We ran HSE06 hybrid DFT on Ge4Ir6As4S9 [Cmc21, no. 36] and found that its calculated band gap E_g is 1.8 eV.
When ScNbH4 [P4/mmm] is calculated with r2SCAN meta-GGA, the ρ_calc is 4.73 g cm⁻³, the energy relative to competing phases is 18 meV/atom, the E_coh is 3.81 eV per atom and the DOS at the Fermi level is 0.33 per eV per atom.
We ran HSE06 hybrid DFT on Tl3SeI [R-3, no. 148] and found that its calculated band gap E_g is 1.3 eV.
When Hg5ZrMg3 [I4mm, no. 107] is calculated with r²SCAN+rVV10, the ρ_calc is 10.54 g cm⁻³, the energy relative to competing phases is 18 meV/atom, the E_coh is 1.90 eV per atom and the DOS at the Fermi level is 0.38 per eV per atom.
We ran r²SCAN+rVV10 on TiTcRuSb [P42/mmc] and found that its formation enthalpy is -0.6 eV per atom.
We ran r²SCAN+rVV10 on Pd2Th2Se [I4/mmm, no. 139] (wavelength: 633, thickness: 10) and found that its lowest plasma energy ħω_p over all polarisations is 0.90 eV, its reflectivity at 633 nm is 52 %, its plasmonic quality factor −ε_1/ε_2 at 633 nm is 0.08, its lightness L* is 74, its a* is 3 and its CIE b* is 4.
We ran r2SCAN meta-GGA on cadmium zirconate (CdZrO3) [R3c, no. 161] (temperature: 300) and found that its proportion of heat-carrying phonon scattering due to four-phonon interactions in an r2SCAN BTE calculation at 300 K is 10 % and its r2SCAN BTE mean free path Λ_50 at 50% thermal conductivity accumulation at 300 K is 49.4 nm.
When YHPo [P-6m2, no. 187] is calculated with HSE06 hybrid DFT, the calculated direct band gap is 2.15 eV, the ρ_calc is 8.03 g cm⁻³ and the energy relative to competing phases is -46 meV/atom.
We ran r²SCAN+rVV10, from the optical spectrum on CdI2-type nickel ditelluride and found that its plasma frequency of the Drude term is 4.98 eV.
We ran r2SCAN meta-GGA on AgTlNa2F6 [R3, no. 146] and found that its ε_∞ (r2SCAN) is 2.39.
In the lab, HgCuSBr (orthorhombic) shows a density of 6.57 g/cm³ (298 K, experimental density). We ran r²SCAN+D4 on HgCuSBr [Pmn21, no. 31] and found that its ρ_calc is 6.37 g cm⁻³ and its energy relative to competing phases is 69 meV/atom.
We ran DFT (PBEsol) on Mg3LiNa2Sb3 [P-6, no. 174] and found that its formation enthalpy is -0.5 eV per atom.
When AuPH2 [R32] is calculated with r²SCAN+rVV10, the net spin moment is 0.0 Bohr magnetons per atom.
We ran Boltzmann equation in PET-MAD, on a structure that the potential relaxed and DFT didn't on GeRuTe [Pmn21] (temperature: 300) and found that its relative coherence contribution to the lattice thermal conductivity at 300 K (BTE, machine-learned potential) is 0.0 %, its MLIP-BTE ratio of four-phonon to total scattering for heat-conducting modes at T = 300 K is 6 % and its Λ at κ_cum/κ_L = 0.5 (MLP-based phonon BTE, 300 K) is 53.8 nm.
When YSr2SbO6 [R-3, no. 148] is calculated with r2SCAN meta-GGA, the electron density-of-states effective mass is 0.43 m₀, the lightest principal electron mass is 0.42 m₀, the electron effective mass in the heaviest direction is 0.45 m₀, the interband spacing to the next-higher band at the electron band edge is 1.53 eV, the valence-band DOS effective mass is 8.74 m₀ and the m_h* along the lightest direction is 3.10 m₀.
When TaSb [P-6m2, no. 187] is calculated with PBEsol, fully quasi-harmonic, the mean linear thermal expansion coefficient at 300 K (full QHA, PBEsol) is 6.9 ppm/°C.
When Hg11Sr3Te2 [R-3m, no. 166] is calculated with r²SCAN+rVV10, the calculated band gap E_g is 0.0 eV.
We ran isotropic Eliashberg theory in PBEsol on PbAs [Fm-3m, no. 225] and found that its superconducting critical temperature T_c from the isotropic Eliashberg equations is 1.8 K.
We ran DD-r²SCANH with spin-orbit coupling on TiRb2NF3 [Imm2, no. 44] and found that its calculated band gap E_g is 6.0 eV.
When InMgCl3 [R3m, no. 160] is calculated with r2SCAN meta-GGA, the ρ_calc is 3.29 g cm⁻³ and the E_coh is 3.27 eV per atom.
When Mg2Pd [Pnma] is calculated with r2SCAN meta-GGA, the width of the spectral range with hyperbolic behavior is 0.00 eV, the C* is 13, the lightness L* is 90, the a* is -2, the CIE b* is 13 and the lowest plasma energy ħω_p over all polarisations is 5.79 eV.
When Se2S [C2, no. 5] is calculated with rev-vdW-DF2, the formation enthalpy is 0.0 eV per atom.
When IrThSe [P4/nmm, no. 129] is calculated with r2SCAN meta-GGA, the ρ_calc is 12.02 g cm⁻³, the energy relative to competing phases is 116 meV/atom, the E_coh is 6.53 eV per atom and the DOS at the Fermi level is 0.37 per eV per atom.
When BiCdTbTe [P3m1, no. 156] is calculated with r2SCAN meta-GGA, the V/N is 34 Å3/atom.